Computed values

Task: estimate the r²SCAN result for K3OBr (space group Pm-3m).
Answer: volume 28.0 Å3/atom

Q: What does r2SCAN+rVV10 give for the (01-11) facet of CaBe2P2 (space group P-3m1)?
A: The E_vac − E_VBM is 3.93 eV.

Q: What does the study of a defect (r2SCAN, against HSE06's band edges) give for interstitial H in LaTiSbO6 (space group P312)?
A: The formation energy of H_i⁺ at the VBM relative to H2 gas is -2.76 eV.

Task: estimate the r2SCAN result for silicon containing 10^20.31 boron atoms per cm³, grown in a 10^0 bar hydrogen atmosphere at 500 °C and then heat-treated at 500 °C.
Answer: log₁₀ of the free-hole density n_h in cm⁻³ 20.30 and supersaturation Δμ 0.628 eV